Calculated properties

Sc6GaTe5 [C2/m] | r2SCAN+rVV10 | ε_2^inter(0.5 eV) 15 | ε_2^inter(0.75 eV) 7.7 | ε_2^inter(1 eV) 5.4 | ε_2^inter(1.25 eV) 8.5 | ε_2^inter(1.5 eV) 12 | ε_2^inter(2 eV) 9.5
SrPdBi [P63/mmc] | r2SCAN+rVV10 | ε_2^inter(3 eV) 4.7 | ε_2^inter(5 eV) 5.2
Sc3OsZn2 [Cmmm] | r2SCAN | ε_2^inter(0.5 eV) 79 | ε_2^inter(0.75 eV) 30 | ε_2^inter(1 eV) 16 | ε_2^inter(1.25 eV) 8.3 | ε_2^inter(1.5 eV) 9.2 | ε_2^inter(2 eV) 18
Ba2RuRhSi2 [P-4m2] | r2SCAN+rVV10 | ε_2^inter(3 eV) 8.5 | ε_2^inter(5 eV) 4.5
Ti4CN3 [R-3m] | r2SCAN | ε_2^inter(0.5 eV) 78 | ε_2^inter(0.75 eV) 21 | ε_2^inter(1 eV) 8.4 | ε_2^inter(1.25 eV) 4.4 | ε_2^inter(1.5 eV) 2.6 | ε_2^inter(2 eV) 3.3
CeRhGe [Pnma] | r2SCAN | ε_2^inter(3 eV) 16 | ε_2^inter(5 eV) 9.1
Ca2CuAl4Ge2 [I4/mmm] | r2SCAN | ε_2^inter(3 eV) 25 | ε_2^inter(5 eV) 7.8
PdRhTe3 [Cmc21] | r2SCAN | ε_2^inter(3 eV) 14 | ε_2^inter(5 eV) 5.6
PdAu2Zn [I4/mmm] | r2SCAN | ε_2^inter(3 eV) 8.8 | ε_2^inter(5 eV) 5.3
YScSn [P4/nmm] | r2SCAN | ε_2^inter(0.5 eV) 26 | ε_2^inter(0.75 eV) 20 | ε_2^inter(1 eV) 12 | ε_2^inter(1.25 eV) 15 | ε_2^inter(1.5 eV) 15 | ε_2^inter(2 eV) 19
Hf2InN [P63/mmc] | r2SCAN | ε_2^inter(3 eV) 14 | ε_2^inter(5 eV) 7.7
Ag6InGa2 [P-1] | r2SCAN | ε_2^inter(3 eV) 8.7 | ε_2^inter(5 eV) 3.4